DFT results

[WC] AgCuBrI [P3m1]: lowest zone-center optical phonon frequency (negative if imaginary) = 20.81 cm⁻¹
[PET-OMat-S (machine-learned potential)] orthorhombic GeSb2S2Te2 [Pmm2]: lowest zone-center optical phonon frequency (negative if imaginary) = -162.9 cm⁻¹
[PBEsol] SnPbSSe [Pmmn]: lowest zone-center optical phonon frequency (negative if imaginary) = -100.2 cm⁻¹
[PBEsol] orthorhombic indium aluminum antimonide (InAl2Sb3) [Imm2]: lowest zone-center optical phonon frequency (negative if imaginary) = 47.81 cm⁻¹
[PBEsol] tetragonal Ta-W-Ir compound Ta2W2Ir [I4/mmm]: lowest zone-center optical phonon frequency (negative if imaginary) = 98.20 cm⁻¹
[PBEsol] Co2CuAl4 [C2/m]: lowest zone-center optical phonon frequency (negative if imaginary) = 126.7 cm⁻¹
[PBEsol] monoclinic strontium gold selenide (SrAu2Se2) [C2/c]: lowest zone-center optical phonon frequency (negative if imaginary) = -29.59 cm⁻¹
[PBEsol] trigonal scandium indium sulfide (ScInS2) [P-3m1]: lowest zone-center optical phonon frequency (negative if imaginary) = 36.57 cm⁻¹
[HSE06] monoclinic ordered Ta0.5Nb0.5Ir5 [C2/m]: lowest zone-center optical phonon frequency (negative if imaginary) = 101.5 cm⁻¹
[PET-OMat-S (machine-learned potential)] cubic strontium boride (SrB6) [Pm-3m], uniaxial [110] strain of -2.25%, laterally clamped: lowest zone-center optical phonon frequency (negative if imaginary) = 164.1 cm⁻¹
[PET-OMat-S (machine-learned potential)] ZnIn4Sb4S [R3m]: lowest zone-center optical phonon frequency (negative if imaginary) = -35.19 cm⁻¹
[PET-MAD-S 1.6 (machine-learned potential)] Au2CuPbTe4 [I-42m]: lowest zone-center optical phonon frequency (negative if imaginary) = 27.96 cm⁻¹
[MACE-MPA-0 (machine-learned potential)] hexagonal platinum lead silicide (Pt2PbSi2) [P63/mmc]: lowest zone-center optical phonon frequency (negative if imaginary) = 37.47 cm⁻¹
[PET-OMAD-S (machine-learned potential)] Hf4AlC3 [P63/mmc]: lowest zone-center optical phonon frequency (negative if imaginary) = 33.50 cm⁻¹
[PET-OMat-S (machine-learned potential)] hexagonal Ta-Cu compound TaCu5 [P-62m]: lowest zone-center optical phonon frequency (negative if imaginary) = 98.88 cm⁻¹
[r2SCAN] tetragonal Cu3PSe4 [I-42m]: lowest zone-center optical phonon frequency (negative if imaginary) = 56.69 cm⁻¹